{"compound": "(110) monoclinic LiBa2Fe2N3 surface", "space_group": "#15", "system": "terminated by N over Fe, from the bulk band edges", "method": "r²SCAN", "ionization potential [eV]": 2.08}
{"compound": "(100) orthorhombic Na3VOS3 surface", "space_group": "#36", "system": "terminated by Na over S, from the bulk band edges", "method": "r²SCAN", "ionization potential [eV]": 5.61}
{"compound": "wurtzite InAs", "space_group": "P63mc", "system": "(21-30) surface, ending in InAs over InAs, from the bulk band edges", "method": "HSE06", "ionization potential [eV]": 5.15, "measured": "InAs (F-43m): ionisation energy = 5.3 eV (photoemission threshold)"}
{"compound": "(010) orthorhombic BaPr2NiO5 surface", "space_group": "#71", "system": "terminated by 2 O over BaPr2NiO, from the bulk band edges", "method": "r2SCAN+U", "remark": "4f levels left out", "ionization potential [eV]": 5.37}
{"compound": "(10-11) rhombohedral CaGa2As2 surface", "space_group": "#166", "system": "terminated by half a plane of Ca over As, from the bulk band edges", "method": "HSE06", "ionization potential [eV]": 2.68}
{"compound": "(111) cubic CuNbF6 surface", "space_group": "#225", "system": "terminated by half a plane of Cu over 3 F, from the bulk band edges", "method": "r²SCAN", "ionization potential [eV]": 4.96}
{"compound": "(101) tetragonal Ca3Mn2O6 surface", "space_group": "#139", "system": "terminated by MnO over O, from the bulk band edges", "method": "HSE06", "ionization potential [eV]": 4.91}
{"compound": "(10-10) hexagonal Rb2Se2 surface", "space_group": "#189", "system": "terminated by Rb over 2 Se, Rb and Rb2Se2, from the bulk band edges", "method": "r2SCAN+rVV10", "ionization potential [eV]": 3.77}